Q: What does PET-MAD-S 1.6 (machine-learned potential) give for tetragonal ordered Hf₀.₅Zr₀.₅B [P4/mmm] (remark: without LO-TO splitting)?
A: The highest zone-center phonon is 476 cm-1.

Task: estimate the DFT (PBEsol) result for Mn2Co4AlGe [R-3m] (remark: without LO-TO splitting).
Answer: highest zone-center phonon 356 cm-1

Task: estimate the MACE-MPA-0 (machine-learned potential) result for DyHgPb [F-43m] (remark: without LO-TO splitting).
Answer: highest zone-center phonon 101 cm-1

Q: What does DFT (PBEsol) give for a sheet of SnS2 (remark: without LO-TO splitting)?
A: The highest zone-center phonon is 357 cm-1.

Task: estimate the r2SCAN+D3(BJ) result for triclinic tetrathiafulvalene (C₆H₄S₄) (remark: without LO-TO splitting).
Answer: highest zone-center phonon 3225 cm-1

Q: What does PET-OMat-S (machine-learned potential) give for hexagonal CN₂Zr₃ [P6₃/mmc] (remark: without LO-TO splitting)?
A: The highest zone-center phonon is 664 cm-1.

Q: What does PET-OMat-S (machine-learned potential) give for monoclinic As₃PRh₄Ti₄ [Pm] (remark: without LO-TO splitting)?
A: The highest zone-center phonon is 379 cm-1.

Q: What does PET-OMat-S (machine-learned potential) give for tetragonal Pt₅Sn₂ [P4/mmm] (remark: without LO-TO splitting)?
A: The highest zone-center phonon is 196 cm-1.